DFT results

crystal & space group & case & functional & remark & result \\
\hline
Al$_{2}$NP & No. 160 & - & LDA & - & G$_{VRH}$ 56.50 GPa; E$_{Hill}$ 145.7 GPa; c$_{11}$ 185.4 GPa; c$_{12}$ 60.79 GPa; c$_{13}$ 70.02 GPa; c$_{33}$ 286.3 GPa \\
ordered Rb$_{2}$S$_{0.5}$Te$_{0.5}$ & No. 166 & - & PBEsol & - & E$_{form}$ -0.99 eV atom⁻¹ \\
ZnMnF$_{6}$ & No. 148 & - & r2SCAN & without LO-TO splitting & highest phonon wavenumber at q = 0 (without LO–TO splitting) 636 cm^-1 \\
PdAu$_{2}$Ga & No. 69 & - & PBEsol & - & E$_{form}$ -0.31 eV atom⁻¹ \\
LiYTe$_{2}$ & No. 166 & - & PET-MAD-S 1.6 (machine-learned potential) & - & c$_{44}$ 14.38 GPa; polycrystalline Poisson's ratio ν (Hill average) 0.252; longitudinal sound velocity v$_{l}$ (polycrystalline) 3.427 km/s; polycrystalline transverse sound velocity 1.973 km/s; Θ$_{D}$ (elastic) 213.4 K \\
Hg$_{3}$Sb$_{2}$AsP$_{3}$ & No. 157 & - & rVV10 & - & cell volume per atom 28.4 Å³/atom \\
Be5Pt & F-43m & -3.6% biaxial strain in the (001) plane, other dimensions held & HSE12 & - & calculated minimum direct energy gap 1.187 eV \\
Pt$_{3}$SSe$_{5}$ & No. 156 & - & r²SCAN+rVV10 & - & E$_{form}$ -0.45 eV atom⁻¹ \\
ordered InSe$_{2.5}$S$_{0.5}$ & No. 1 & - & PET-OMAD-S+D3(BJ) (machine-learned potential) & - & cell volume per atom 25.0 Å³/atom \\
ordered MnAs$_{1.5}$P$_{2.5}$ & No. 1 & - & r2SCAN & without LO-TO splitting & highest phonon wavenumber at q = 0 (without LO–TO splitting) 463 cm^-1 \\
Ti$_{2}$ZnGe & No. 123 & - & LDA & - & frequency of the lowest Γ-point optical mode (negative values denote imaginary frequencies) 153.7 cm^-1 \\
Mg$_{2}$Zn$_{2}$S$_{3}$Se & No. 156 & with the lattice vectors of Cd$_{2}$Zn$_{2}$S$_{3}$Se & PBEsol & - & calculated electronic band gap 1.81 eV \\